First-principles data

| crystal | symmetry | system | theory | remark | isotropic hyperfine constant a(²⁹Si) [MHz] | ²⁹Si anisotropic HFCC A$_{aniso}$ (A∥ = A$_{iso}$ + 2A_aniso) [MHz] |
|---|---|---|---|---|---|---|
| elemental silicon | - | substitutional tellurium dopant paired with a substitutional indium dopant, charge 0, spin 1/2, about C3v symmetry, nucleus: Si with 4 Si at 2.36 Å, 4.27 Å from the atom with the most spin, mean of 3 alike | HSE06 | the cell is far too small for this state; rough, as it's sensitive to the k-mesh; the isotropic part lacks core polarization | -14.0 | 0.10 |
| 4H-SiC | P63mc | Cl on C's site next to interstitial F, 4H polytype, charge +1, spin 1/2, on the hexagonal site of C, about C1 symmetry, nucleus: Si with 3 C at 1.83 to 1.84 Å, 1 Cl at 2.55 Å and 1 Si at 2.63 Å, with the most spin | r2SCAN on HSE06 geometries | the isotropic part lacks core polarization | -124 | -44.7 |